Simulation summary

Task: estimate the r2SCAN+rVV10 result for a wurtzite Al0.67Sc0.33N(0001) capacitor with shorted VN(001) electrodes (abrupt single-domain model, film of 8 cation layers, zigzag-chain ordering of the minority cation, NaCl-type VN coherently strained to the film, at the interface where P points from the film into the electrode) (remark: not checked against measurements).
Answer: number of contacts per unit area between film Sc and electrode V atoms 13.3 per nm², length of the shortest contact between scandium in the film and vanadium in the electrode 2.84 Å, mean interfacial bond length between film Sc and electrode V 3.24 Å, number of contacts per unit area between film Al and electrode V atoms 18.1 per nm², length of the shortest contact between aluminum in the film and vanadium in the electrode 2.89 Å and mean interfacial bond length between film Al and electrode V 3.10 Å